We ran Boltzmann equation in r2SCAN on NaGa₃N₃H [Cmc2₁] and found that its share of the lattice thermal conductivity that is tunnelling between modes at 300 K by the Boltzmann equation in r2SCAN is 1.83 %, its ratio of the lattice thermal conductivity in r2SCAN at 300 K in the best direction to that in the worst is 10.5, its lattice thermal conductivity in r2SCAN at 300 K in the worst direction is 1.95 W/(m K), its mean width of the phonons, as a share of their frequency, in r2SCAN at 300 K is 1.2 % and its mean lattice thermal conductivity at 300 K by the Boltzmann equation in r2SCAN is 13.57 W/(m K).